Simulation summary

Sc₃GaGe in #221 by PET-OMAD-S (machine-learned potential) => ΔHf -0.21 eV per atom
Nb₄CN₃ in #221 by r²SCAN (remark: doubtful) => DOS near EF (about ±0.2 eV) 0.492 states/eV per atom
ordered PTe₀.₅Se₀.₅ in #166 by optB88-vdW (remark: doubtful) => mean Fermi velocity ⟨vF⟩ 12.37 10⁵ m/s
CuSnO₂ in #99, uniaxial strain ε = +4.5% along [001] by SCAN => calculated energy band gap 0.00 eV